Calculated properties

rev-vdW-DF2 gives CH2CH2OH adsorbed on Co(0001) a net Bader charge on the adsorbate of -0.33 e, a work function change on adsorption (one adsorbate per 0.85 nm²) of -0.97 eV and a highest harmonic wavenumber of the adsorbate of 3565 cm-1. r²SCAN predicts that an In atom (neighbours O at 2.14, 2.14, 2.24, 2.27, 2.32 and 2.56 Å; nearest metal Ga at 3.10 Å; 1.98 Å from the defect) at an O vacancy (charge +2; the missing O was bonded to 1 In and 2 Ga; nearest metals In at 2.0 Å, Ga at 2.6 Å, Ga at 2.7 Å, Zn at 3.1 Å and Zn at 3.3 Å) in a-InGaZnO (In:Ga:Zn = 2:1:1) (remark: not checked against measurements; a learned potential made the glass; without the cell's charged background, about 0.2 eV higher per unit of positive charge; with the core hole its sign may differ) has an initial-state In 1s binding-energy shift (relative to its element's mean in the defect-free film) of 0.91 eV and an initial-state In 1s binding-energy shift (relative to the same atom without the defect) of 0.62 eV. HSE06-D3//r2SCAN+rVV10 gives HCOOH adsorbed on fluorinated wurtzite ZnO(10-10), with 11.9 F per nm² (coverage 0.75 per nm², reacted: split into CHO2 (on Zn) and H (on O), 1 O-H bond opened) (remark: not checked against measurements; the surface is metastable, as it has a lower form; other products may be lower) a reactive adsorption energy from the gas (negative if exothermic) of -1.06 eV. DLPNO-CCSD(T)/CBS//B3LYP-D4 plus ωB97M-V/SMD solvation gives the aqueous cleavage of the B-N bond of B(OH)2-NHSiH3 (a cluster model of SiBN) by OH⁻ (3 further explicit waters, etchant at 1 mol/L, associative path) (remark: this method missed its lab check) a Gibbs energy of the reactant complex relative to the separated reactants (25 °C) of 1.3 kJ/mol, a Gibbs energy of the first transition state relative to the separated reactants (B-O forms and H transfer, 25 °C) of 64.5 kJ/mol, a Gibbs energy of the first intermediate relative to the separated reactants (adduct, 25 °C) of 14.5 kJ/mol, a Gibbs energy of the second transition state relative to the separated reactants (H transfer, 25 °C) of 37.9 kJ/mol, a Gibbs energy of the second intermediate relative to the separated reactants (adduct, 25 °C) of 37.0 kJ/mol and a Gibbs energy of the third transition state relative to the separated reactants (B-N breaks, 25 °C) of 39.6 kJ/mol.